With r2SCAN+rVV10, we obtain for an orthorhombic RuB2 (100)/CsCl-type HoHg (110) junction a separation work of 3.10 J/m^2, a shortest nearest-neighbour distance across the interface of 2.39 Å and a work function difference (film minus the substrate) of 1.35 eV.
Calculations on a LuPb gate electrode on a-Al2O3 with r2SCAN with HSE06 band edges (remark: a learned potential made the glass; doubtful) yield a φ_Bp of 4.94 eV.
Calculations on a marcasite-type CuSe2 (010)/orthorhombic Si2N2O (110) junction with r2SCAN+rVV10 yield a shortest nearest-neighbour distance across the interface of 1.84 Å and a potential step due to the interface dipole of -0.634 eV.
With r2SCAN+rVV10, we obtain for Pmmn Cu3Ge(100) on P-3m1 Rb2PtC2(11-20) (remark: this method failed a lab check: work of separation) a separation work of 0.869 J/m^2.
Calculations on Fddd Sc2S3(001) on Fd-3m Si(110), fit 4 with r2SCAN+rVV10 with HSE06 band edges yield a valence band offset ΔE_v (positive if lower in the substrate) of -1.65 eV and a conduction band offset ΔE_c (positive if lower in the substrate) of -0.838 eV.
Calculations on 4H-SiC covered by a-Zr0.6La0.4O1.8 with r2SCAN meta-GGA (remark: a learned potential made the glass) yield a mass density of the insulator of 5.69 g/cm^3 and an insulator's high-frequency relative permittivity ε_∞ of 4.39.
Calculations on Lu(SeO3)F (space group P-1) with r2SCAN+rVV10 yield a formation energy from the elements of -2.58 eV atom⁻¹.
With r2SCAN+rVV10, we obtain for a tetragonal Pt3Ge (101)/monoclinic Pt3Si (11-1) junction a separation work of 3.51 J/m^2, a shortest nearest-neighbour distance across the interface of 2.33 Å and a work function difference (film minus the substrate) of 0.0382 eV.
Calculations on trigonal CaMg2As2 (0001) on a rhombohedral Bi2Te2Se (0001) substrate with r2SCAN+rVV10 with HSE06 band edges yield a valence band offset ΔE_v (positive if lower in the substrate) of 1.14 eV and a conduction band offset ΔE_c (positive if lower in the substrate) of 2.69 eV.
Calculations on K2NiF4-type barium orthostannate with r2SCAN meta-GGA yield a net magnetization of 0.00 μ_B/atom.
Calculations on an α-MoGe2 (100)/X1-La2SiO5 (010) junction with r2SCAN+rVV10 (remark: this method failed a lab check: work of separation) yield a separation work of 0.897 J/m^2.
Calculations on tetragonal HgCdTe2 (100) [zincblende (110)] on a tetragonal ZrO2 (101) substrate, lattice match 3 with r2SCAN+rVV10 with HSE06 band edges yield a valence band offset ΔE_v (positive if lower in the substrate) of 3.24 eV and a conduction band offset ΔE_c (positive if lower in the substrate) of -2.02 eV.
With r2SCAN+rVV10, we obtain for R-3c AlF3(10-14) on F-43m BeTe(110) a separation work of 0.734 J/m^2, a shortest nearest-neighbour distance across the interface of 1.57 Å and a potential step due to the interface dipole of 1.31 eV.
With r2SCAN+rVV10 with HSE06 band edges, we obtain for orthorhombic KAuO2 (011) on a tetragonal CuInSe2 (101) substrate a valence band offset ΔE_v (positive if lower in the substrate) of -1.23 eV and a conduction band offset ΔE_c (positive if lower in the substrate) of 0.927 eV.
With r2SCAN meta-GGA, we obtain for Sc3InO (space group Pm-3m) a calculated bandgap of 0.00 eV.
Calculations on P-421m BaTe3(100) on P-3m1 Sm2O2S(0001) with r2SCAN+rVV10 yield a separation work of 0.288 J/m^2, a shortest nearest-neighbour distance across the interface of 2.50 Å and a potential step due to the interface dipole of 0.292 eV.